Calculated properties

We ran r2SCAN+rVV10 on the (11-20) face of calcium tungsten oxide (Ca3WO6) (#148) and found that its surface energy per unit area is 1.2 J m-2. When the (10-11) face of magnesium titanium oxide (MgTi2O4) (#160) is calculated with r2SCAN, the surface energy per unit area is 1.5 J m-2. When lithium manganese oxide (Li11Mn13O32) (#12) is calculated with r2SCAN+U, Reuss's bound at 300 K, the r2SCAN+U Reuss bulk modulus BR at room temperature is 105.0 GPa. We ran r2SCAN on VWNi6 intermetallic (#25) and found that its atomic volume is 11 A^3/atom.